Calculated properties

NH2/NH-terminated a-Si3N4 (4.3 NH2 nm⁻², 4.3 NH nm⁻²), etch step (*N)2SiF2 + HF(g) + H2O(g) → (*N)SiF3 + *NH + H2O(g) (HF breaking the Si-N back bond, with H2O as the proton's relay; once the site has reacted with 1 HF), reacting Si: initial d(Si-F) = 1.59, 1.61 Å, d(Si-N) = 1.73, 1.75 Å, 1.73 Å bond broken, 1.16 nm² supercell
functional: rev-vdW-DF2//r2SCAN+rVV10
remark: not checked against measurements; a proton is already shared or passed in the adsorbed state; one patch of a glass that a learned potential made; one site of one small amorphous model; the surface is metastable, as it has a lower form
co-adsorption energy of the two reactant molecules (negative if bound): -1.23 eV

GaN(10-10), with one NH2 on each top Ga and one H on each top N, S atom (in SH; bonded to H, and to Ga of the surface; accepting 2 H bonds from N, donating an H bond to N) of the adsorbed product of the step NH2* + H2S → SH* + NH3, coverage 1.01 per nm²
functional: PBEsol ΔSCF on r2SCAN+rVV10 geometries
remark: not checked against measurements; the product may have lower forms
S 2p3/2 binding energy shift relative to S bonded to 2 H in gas-phase H2S: -4.08 eV

gas-phase proton-transfer reaction SnCl2 + PH3 → Sn(PH2)Cl + HCl
functional: CCSD(T)//ωB97X-D3(BJ)
ΔrH(298 K): 89.3 kJ/mol

clean (100)-oriented MgO surface, B atom (bonded to 3 F, and to O of the surface) of intact adsorbed BF3, at a coverage of 0.71/nm²
functional: r2SCAN on r2SCAN+rVV10 geometries
Bader atomic charge q(B) in the electronic ground state: 2.44 e
Bader charge on core-ionised B, counting the hole's positive charge: 2.25 e
Bader electrons gained by the adsorbate upon core-hole creation (overestimates the charge transfer): 0.50